* SiO2 on the {0001} faces of 4H-SiC, added C atom (bonded to 4 C at 1.61 to 1.69 Å; 5.8 Å into the 4H-SiC from the interface at the Si face (0001) of 4H-SiC) at C on Si's site (charge 0; 5.8 Å into the 4H-SiC from the interface at the Si face (0001) of 4H-SiC) in a stack: HSE06 (remark: one small model of the interface) ground-state C partial charge from intrinsic atomic orbitals 0.09 e